lithium niobate-type zinc metagermanate, -2.4% isotropic strain within the (11-20) plane by DFT (LDA) → threshold energy for strong absorption (10 per micrometer) 3.905 eV, reflectance at 589 nm 14.53 %, refractive index at 589 nm 2.232, imaginary refractive index (589 nm) 0.002, refractive index at 193 nm 2.355, imaginary refractive index (193 nm) 0.667
tetragonal Ca3In2O6 (space group #139), pressure: 6 GPa by DFT-PBEsol → threshold energy for strong absorption (10 per micrometer) 3.979 eV, reflectance at 589 nm 16.13 %, refractive index at 589 nm 2.340, imaginary refractive index (589 nm) 0.070, refractive index at 193 nm 2.379, imaginary refractive index (193 nm) 1.289
orthorhombic BaBi2S4 (space group #63), cell parameters taken from SrBi2S4 by DFT (r2SCAN) → threshold energy for strong absorption (10 per micrometer) 2.237 eV, reflectance at 589 nm 36.64 %, refractive index at 589 nm 4.041, refractive index at 193 nm 1.423, imaginary refractive index (193 nm) 1.555
chalcopyrite CuAlS2 (space group I-42d), +1% biaxial strain in the (110) plane by DFT-PBEsol → threshold energy for strong absorption (10 per micrometer) 2.913 eV, reflectance at 589 nm 24.90 %, refractive index at 589 nm 2.989, imaginary refractive index (589 nm) 0.096, refractive index at 193 nm 3.024, imaginary refractive index (193 nm) 1.840 [expt.: unstrained CuAlS2 (chalcopyrite, I-42d): refractive index = 2.4]
4H-zinc sulfide, +0.5% isotropic strain within the (11-20) plane by evGW@r2SCAN → threshold energy for strong absorption (10 per micrometer) 5.145 eV, reflectance at 589 nm 15.12 %, refractive index at 589 nm 2.272, imaginary refractive index (589 nm) 0.000, refractive index at 193 nm 3.146, imaginary refractive index (193 nm) 0.901 [expt.: unstrained ZnS (phase not stated): refractive index = 2.36 (at 600 nm)]
tetragonal Li2LuS4Y (space group #119) by DFT (r2SCAN) → threshold energy for strong absorption (10 per micrometer) 3.432 eV, reflectance at 589 nm 19.49 %, refractive index at 589 nm 2.581, imaginary refractive index (589 nm) 0.000, refractive index at 193 nm 2.136, imaginary refractive index (193 nm) 1.373
orthorhombic MoN3Y (space group #40) by DFT (r2SCAN) → threshold energy for strong absorption (10 per micrometer) 2.240 eV, refractive index at 589 nm 3.455, refractive index at 193 nm 2.071, imaginary refractive index (193 nm) 1.591
trigonal BaO6SbV (space group #149), cell parameters taken from BaTaSbO6 by hybrid DFT (HSE06) → threshold energy for strong absorption (10 per micrometer) 3.597 eV, reflectance at 589 nm 13.54 %, refractive index at 589 nm 2.165, imaginary refractive index (589 nm) 0.000, refractive index at 193 nm 2.327, imaginary refractive index (193 nm) 0.950